Rh substituting for one Ru atom in the top layer of the Al/Ru-terminated RuAl(110) surface
functional: rev-vdW-DF2
Δz of Rh from the topmost clean-surface atoms (positive outward): -0.04 Å
distance of Rh from the ideal lattice position: 0.02 Å
shortest Rh–Al distance: 2.56 Å
shortest Rh–Ru distance: 2.96 Å
atoms-in-molecules (AIM) charge of rhodium: -1.66 e
Δr_max (host atoms): 0.02 Å